First-principles data

[DFT-r2SCAN] amorphous InGaZnO4, O atom (neighbours Ga at 1.80 Å (which has 4 O), Ga at 1.92 Å (5 O), In at 2.05 Å (6 O); 3.41 Å from the defect) at an O vacancy (charge +2; the missing O was bonded to 2 Ga and 1 Zn; nearest metals Ga at 2.3 Å, Zn at 2.6 Å, Ga at 3.0 Å, Ga at 3.4 Å and Zn at 3.4 Å) (remark: such values missed their lab check; a learned potential made the glass): quadrupole coupling C_Q of ¹⁷O = 4.56 MHz, field-gradient asymmetry η = 0.23